DFT results

DFT (PBEsol) gives MgSc3N (space group Cmmm) (remark: doubtful: the average over energy may be far from the value at the Fermi level itself, and can even change the other way) a density of electronic states g(E) within roughly 0.2 eV on either side of the Fermi level of 0.898 states/eV per atom.
r²SCAN+rVV10 predicts that rhombohedral CoAu$_{2}$AgIn$_{2}$ (space group R3m) has a density of electronic states g(E) within roughly 0.2 eV on either side of the Fermi level of 0.453 states/eV per atom, a spin polarisation in the vicinity of the Fermi level of -17.30 % and a largest local spin magnetic moment μ$_{spin}$ of 2.226 μ_B.
hybrid DFT (HSE06) predicts that tetragonal IrNi$_{6}$Ag (space group P4/mmm) has a density of electronic states g(E) within roughly 0.2 eV on either side of the Fermi level of 0.291 states/eV per atom, a spin polarisation in the vicinity of the Fermi level of -27.34 % and a largest local spin magnetic moment μ$_{spin}$ of 1.036 μ_B.
DFT (PBEsol) gives tetragonal RbGeO (space group I4/mmm) a density of electronic states g(E) within roughly 0.2 eV on either side of the Fermi level of 0.179 states/eV per atom.
WC gives LuAlSi2 (space group P-3m1) a density of electronic states g(E) within roughly 0.2 eV on either side of the Fermi level of 0.269 states/eV per atom.
TM gives tetragonal RuPtPdNi$_{5}$ (space group P4/mmm) a density of electronic states g(E) within roughly 0.2 eV on either side of the Fermi level of 1.541 states/eV per atom.
DFT (LDA) gives Zr6N (space group P-31m) (-1% uniaxial strain along [11-20]) a density of electronic states g(E) within roughly 0.2 eV on either side of the Fermi level of 0.958 states/eV per atom.
LAK predicts that tetragonal TiTaO$_{4}$ (space group I$\bar{4}$m2) ((001) biaxial strain, ε = -0.8%) has a density of electronic states g(E) within roughly 0.2 eV on either side of the Fermi level of 0.330 states/eV per atom, a spin polarisation in the vicinity of the Fermi level of 80.92 % and a largest local spin magnetic moment μ$_{spin}$ of 0.709 μ_B.